First-principles data

r2SCAN+rVV10 run on Ti2Ni3Ir3 (No. 47) finished: E_form = -0.6 eV per atom
DFT (r2SCAN) run on ZrTa2B6 (No. 191) finished: E_form = -0.8 eV per atom